DFT results

With HSE06 on r2SCAN geometries, we obtain for an O atom (bonded to 3 In; 3.68 Å from the defect) at an O vacancy with one H 3.4 Å away (charge -1; as H on metal; the missing O was bonded to 3 In and 1 Zn; the metals nearest to the vacant site are In at 1.7 Å, In at 2.0 Å, In at 2.4 Å, In at 2.5 Å and Zn at 3.7 Å) in indium zinc oxide (amorphous, 5 In per 1 Zn) (remark: such values missed their lab check; a learned potential made the glass; the structure isn't a minimum in HSE06; it may ionize in a larger cell; metals trap two of the electrons, and in HSE06 such forms are almost never as stable as charge +1) a ¹⁷O quadrupole coupling constant (C_Q) of 5.50 MHz.
Calculations on an O atom (bonded to 1 In, 2 Ga and 1 Zn; 3.22 Å from the defect) at interstitial H (charge -1; as H on metal; nearest metals Ga at 1.6 Å, Ga at 2.7 Å, Ga at 2.9 Å, Zn at 3.2 Å and Zn at 3.4 Å) in a-InGaZnO (In:Ga:Zn = 1:2:1) with r²SCAN (remark: such values missed their lab check; a learned potential made the glass; usually not the lowest form at this charge) yield a ¹⁷O quadrupole coupling constant (C_Q) of 1.85 MHz and a quadrupolar asymmetry parameter η_Q of 0.83.
Calculations on an O atom (bonded to 1 In and 2 Ga at 1.85 to 2.18 Å) in a-InGaZnO (In:Ga:Zn = 1:4:1) (pristine structure from quench run 3) with LAK on r2SCAN geometries (remark: such values missed their lab check; a learned potential made the glass) yield a ¹⁷O quadrupole coupling constant (C_Q) of 5.97 MHz.
Calculations on an O atom (bonded to 1 Ga and 2 Zn at 1.82 to 1.95 Å) in gallium zinc oxide (amorphous, 1 Ga per 5 Zn) (pristine structure from quench run 5) with r2SCAN with semicore states (remark: such values missed their lab check; a learned potential made the glass) yield a ¹⁷O quadrupole coupling constant (C_Q) of 4.24 MHz.
Calculations on an O atom (bonded to 3 In; 2.99 Å from the defect) at an O vacancy holding one H (charge -1; as H on metal; the missing O was bonded to 2 In and 1 Ga; nearest metals In at 1.9 Å, In at 2.0 Å, Ga at 2.8 Å, In at 3.4 Å and In at 3.4 Å) in indium gallium oxide (amorphous, 2 In per 1 Ga) with LAK on r2SCAN geometries (remark: such values missed their lab check; a learned potential made the glass; it may ionize in a larger cell; metals trap two of the electrons, and in HSE06 such forms are almost never as stable as charge +1; includes a lasting rearrangement of the glass) yield a ¹⁷O quadrupole coupling constant (C_Q) of 2.02 MHz.
Calculations on an O atom (bonded to 1 In and 2 Ga at 1.84 to 2.18 Å) (the higher in coupling of 2 such) in indium gallium oxide (amorphous, 1 In per 1 Ga) (pristine structure from quench run 7) with r2SCAN with semicore states (remark: such values missed their lab check; a learned potential made the glass) yield a ¹⁷O quadrupole coupling constant (C_Q) of 4.74 MHz.
With r²SCAN, we obtain for an O atom (bonded to 1 Ga and 2 Zn; 3.03 Å from the defect) at interstitial H (charge +1; as a hydroxyl; nearest metals Zn at 2.4 Å, Zn at 2.4 Å, Zn at 2.6 Å, Ga at 2.7 Å and Zn at 2.7 Å) in gallium zinc oxide (amorphous, 1 Ga per 1 Zn) (remark: such values missed their lab check; a learned potential made the glass; includes a lasting rearrangement of the glass) a ¹⁷O quadrupole coupling constant (C_Q) of 3.65 MHz and a quadrupolar asymmetry parameter η_Q of 0.30.
With LAK on r2SCAN geometries, we obtain for an O atom (bonded to 1 In and 2 Ga; 1.95 Å from the defect) at interstitial H (charge -1; as a hydroxyl; nearest metals Ga at 2.5 Å, In at 2.7 Å, Ga at 2.8 Å, Ga at 3.0 Å and In at 3.1 Å) in indium gallium oxide (amorphous, 1 In per 2 Ga) (remark: such values missed their lab check; a learned potential made the glass; metals trap two of the electrons, and in HSE06 such forms are almost never as stable as charge +1) a ¹⁷O quadrupole coupling constant (C_Q) of 4.52 MHz.
Calculations on an O atom (bonded to 2 In and 1 Ga; 3.29 Å from the defect) at an O vacancy holding two H (charge +2; as one H on metal and a hydroxyl; the missing O was bonded to 2 In and 1 Ga; nearest metals Ga at 1.8 Å, In at 2.1 Å, In at 2.5 Å, Ga at 2.9 Å and Zn at 3.1 Å) in amorphous In-Ga-Zn oxide (In:Ga:Zn = 2:3:1) with r²SCAN (remark: such values missed their lab check; a learned potential made the glass) yield a ¹⁷O quadrupole coupling constant (C_Q) of 5.22 MHz and a quadrupolar asymmetry parameter η_Q of 0.31.
With LAK on r2SCAN geometries, we obtain for an O atom (bonded to 3 In and 1 Zn; 3.15 Å from the defect) at an O vacancy holding one H (charge -1; as H on metal; the missing O was bonded to 2 In and 2 Zn; nearest metals Zn at 1.8 Å, In at 1.8 Å, Zn at 2.3 Å, In at 2.3 Å and Zn at 3.3 Å) in indium zinc oxide (amorphous, 2 In per 1 Zn) (remark: such values missed their lab check; a learned potential made the glass; the structure isn't a minimum in HSE06; it may ionize in a larger cell; metals trap two of the electrons, and in HSE06 such forms are almost never as stable as charge +1) a ¹⁷O quadrupole coupling constant (C_Q) of 0.77 MHz.
Calculations on an O atom (bonded to 3 Ga at 1.84 to 2.06 Å) in gallium zinc oxide (amorphous, 5 Ga per 1 Zn) (pristine structure from quench run 3) with LAK on r2SCAN geometries (remark: such values missed their lab check; a learned potential made the glass) yield a ¹⁷O quadrupole coupling constant (C_Q) of 4.68 MHz.
Calculations on an O atom (bonded to 2 In and 2 Ga; to 2 In and 1 Ga without the defect; 3.44 Å from the defect) at an O vacancy with one H 3.9 Å away (charge -1; as H on metal; the missing O was bonded to 2 In and 1 Zn; the metals nearest to the vacant site are Ga at 1.1 Å, Zn at 1.8 Å, Zn at 2.0 Å, In at 3.3 Å and Zn at 3.4 Å) in a-InGaZnO (In:Ga:Zn = 3:1:1) with r²SCAN (remark: such values missed their lab check; a learned potential made the glass; it may ionize in a larger cell; metals trap two of the electrons, and in HSE06 such forms are almost never as stable as charge +1) yield a ¹⁷O quadrupole coupling constant (C_Q) of 2.43 MHz and a quadrupolar asymmetry parameter η_Q of 0.86.
Calculations on an O atom (bonded to 1 In and 3 Zn at 1.92 to 2.16 Å) in indium zinc oxide (amorphous, 1 In per 1 Zn) (pristine structure from quench run 6) with r2SCAN with semicore states (remark: such values missed their lab check; a learned potential made the glass) yield a ¹⁷O quadrupole coupling constant (C_Q) of -1.86 MHz.
With LAK on r2SCAN geometries, we obtain for an O atom (bonded to 1 In and 2 Ga at 1.82 to 2.11 Å) (the lower in coupling of 2 such) in amorphous In-Ga oxide (In:Ga = 1:5) (defect-free, quenched sample 6) (remark: such values missed their lab check; a learned potential made the glass) a ¹⁷O quadrupole coupling constant (C_Q) of 4.35 MHz.
With r²SCAN, we obtain for an O atom (bonded to 2 Ga and 1 Zn; 2.92 Å from the defect) at an O vacancy (charge 0; the missing O was bonded to 1 Ga and 3 Zn; nearest metals Zn at 1.4 Å, Ga at 1.6 Å, Zn at 2.4 Å, Zn at 2.6 Å and Zn at 3.3 Å) in a-InGaZnO (In:Ga:Zn = 1:3:6) (remark: such values missed their lab check; a learned potential made the glass; includes a lasting rearrangement of the glass) a ¹⁷O quadrupole coupling constant (C_Q) of 5.70 MHz and a quadrupolar asymmetry parameter η_Q of 0.51.
Calculations on an O atom (bonded to 1 Ga and 3 Zn; 3.63 Å from the defect) at an O vacancy with one H 4.0 Å away (charge -1; as H on metal; the missing O was bonded to 2 In and 1 Ga; the metals nearest to the vacant site are Zn at 1.7 Å, In at 2.0 Å, In at 2.5 Å, Zn at 3.0 Å and Ga at 3.5 Å) in amorphous InGaZnO₄ generated with a cooling rate of 270 K/ps with HSE06 on r2SCAN geometries (remark: such values missed their lab check; a learned potential made the glass; it may ionize in a larger cell; metals trap two of the electrons, and in HSE06 such forms are almost never as stable as charge +1) yield a ¹⁷O quadrupole coupling constant (C_Q) of -2.97 MHz.
Calculations on an O atom (bonded to 2 In and 2 Zn at 1.94 to 2.24 Å) in amorphous In-Ga-Zn oxide (In:Ga:Zn = 2:1:2) (defect-free, quenched sample 7) with LAK on r2SCAN geometries (remark: such values missed their lab check; a learned potential made the glass) yield a ¹⁷O quadrupole coupling constant (C_Q) of 2.02 MHz.
Calculations on an O atom (bonded to 4 In at 2.13 to 2.32 Å) in a-InGaZnO (In:Ga:Zn = 3:2:1) (pristine structure from quench run 8) with r2SCAN with semicore states (remark: such values missed their lab check; a learned potential made the glass) yield a ¹⁷O quadrupole coupling constant (C_Q) of 2.52 MHz.
Calculations on an O atom (bonded to 3 In at 2.11 to 2.16 Å) in a-InGaZnO (In:Ga:Zn = 4:1:1) (pristine structure from quench run 5) with r2SCAN with semicore states (remark: such values missed their lab check; a learned potential made the glass) yield a ¹⁷O quadrupole coupling constant (C_Q) of 3.07 MHz.
With HSE06 on r2SCAN geometries, we obtain for an O atom (bonded to 3 Ga; 1.94 Å from the defect) at interstitial H (charge -1; as a hydroxyl; nearest metals Ga at 2.5 Å, Ga at 2.5 Å, Ga at 2.8 Å, Ga at 2.9 Å and Ga at 3.1 Å) in non-crystalline Ga₂O₃ (remark: such values missed their lab check; a learned potential made the glass; metals trap two of the electrons) a ¹⁷O quadrupole coupling constant (C_Q) of 4.95 MHz.